[DFT (r2SCAN)] Cu2Ga2Ge [P-3m1]: density = 7.269 g/cm^3, nearest-neighbor distance averaged over all atoms = 2.503 Å, lattice parameter along the a axis = 4.141 Å, mean distance between the copper site and the 11 closest atoms = 2.674 Å